Computed values

## Ga3Al2N2As3 (R3m), -1.5% uniaxial strain along [0001]
DFT (PBE) results
a: 3.723 angstrom
unit-cell parameter c: 45.53 angstrom
density ρ: 4.702 g/cc
average distance from each atom to its closest neighbor: 2.187 angstrom
distance from aluminum to the closest atom in its first coordination shell: 2.194 angstrom
maximum distance from Al to its first-shell neighbors: 2.431 angstrom

## gallium phosphate (I-4)
DFT (PBEsol) results
B_0: 24 GPa

## In3GaN4 (P-43m), +0.75% biaxial strain in the (001) plane
PET-OMat-S+D3(BJ) (machine-learned potential) results
strain energy: 0.855 meV per atom
⟨σ_∥⟩ (tension positive): 1.244 GPa

## cadmium aluminum selenide (Fd-3m)
DFT (PBEsol) results
density ρ: 5.051 g/cc
average distance from each atom to its closest neighbor: 2.572 angstrom
a: 10.82 angstrom
avg. NN distance at the Al site (6 neighbors): 2.568 angstrom
expt.: density = 5.13 g/cm³ (spinel, metastable high-pressure phase, X-ray density), a = 10.77 Å (spinel, metastable high-pressure phase)

## C4HfMoTa2 (R3m), uniaxially strained by -3% along [1-100]
DFT (PBEsol) results
DOS near E_F (about ±0.2 eV): 0.310 states/eV per atom
strain energy: 15.89 meV per atom
uniaxial stress σ (positive in tension): -15.40 GPa

## GeSi (P63/mmc)
DFT (PBE) results
density ρ: 4.572 g/cc
average distance from each atom to its closest neighbor: 2.636 angstrom
a: 3.779 angstrom
unit-cell parameter c: 5.914 angstrom
shortest Si nearest-neighbor distance: 2.636 angstrom

## TiSiC2 (P63mc)
DFT-LDA results
calculated direct band gap: 1.122 eV

## MoO6W (I4/mmm), at a pressure of 7.5 GPa
PET-OMAD-S (machine-learned potential) results
average volume per atom: 13.3 Å³/atom

## CMn3Sn (R-3m)
DFT (PBE) results
average volume per atom: 12.1 Å³/atom

## Mo2ReS8Ti (P-6m2), shear strain of +3% between the [11-20] and [1-100] directions
rev-vdW-DF2 results
remark: doubtful
DOS near E_F (about ±0.4 eV): 0.299 states/eV per atom

## N2ScTi (P4/mmm), at a pressure of 15 GPa
PET-OMat-S (machine-learned potential) results
lowest zone-centre optic mode frequency (negative when imaginary): 292.3 cm^-1

## Fe2NiRh (P4/mmm), uniaxially strained by +1.5% along [001]
WC results
total magnetic moment per atom: 1.89 μB per atom

## B20 manganese monosilicide (P213)
vdW-DF-cx results
total magnetic moment per atom: 0.47 μB per atom
expt.: saturation moment per atom = 0.2 μB (B20, spontaneous moment per Mn; helimagnetic in zero field)

## Ge4Si (C2/m), -0.8% biaxial strain in the (100) plane
DFT (PBE) results
maximum distance from Si to its first-shell neighbors: 2.437 angstrom
out-of-plane strain normal to (100): 0.369 %

## BiSe4V (P-6m2)
DFT-LDA results
DOS near E_F (about ±0.2 eV): 0.732 states/eV per atom
DOS spin polarization near E_F: -21.56 %
maximum atom-resolved spin moment: 0.610 μB

## Ge3N8Si3 (C2)
HSE06@PBE results
calculated direct band gap: 4.347 eV